Formula & Case & Theory & Remark & Principal value of A(⁵⁷Fe) closest to zero [MHz] & ⁵⁷Fe hyperfine coupling constant A$_2$ (principal values A$_1$, A$_2$, A$_3$ in order of magnitude) [MHz] & Largest-magnitude principal value of the ⁵⁷Fe hyperfine tensor [MHz] & Core-polarization contribution to the ⁵⁷Fe isotropic hyperfine coupling constant [MHz] \\
\hline
argutite (germanium oxide) & Fe at the Ge position (Fe$_{\mathrm{Ge}}$), charge -1, spin 5/2, about D2h symmetry, nucleus: Fe with 6 O at 1.96 to 1.99 Å, part of the defect and with the most spin & HSE06 & transition-metal guests' couplings missed their lab check; the orbital term is left out, and may be large & -20.6 & -20.6 & -20.8 & -30.0 \\